Calculated properties

[WC] Zr5TiO6 (No. 174): density of electronic states g(E) within roughly 0.4 eV on either side of the Fermi level = 0.131 states/eV per atom
[PBEsol] RuIr6 (No. 12): smallest interatomic separation = 2.684 Å
[WC] ReMoS2Se2 (C2/m), sheet, 1 layer: density of electronic states g(E) within roughly 0.2 eV on either side of the Fermi level = 0.473 states/eV per atom
[PW91] TiGeSi (No. 15) (remark: doubtful: it includes the strain energy of another functional's geometry): E_f = -0.43 eV/atom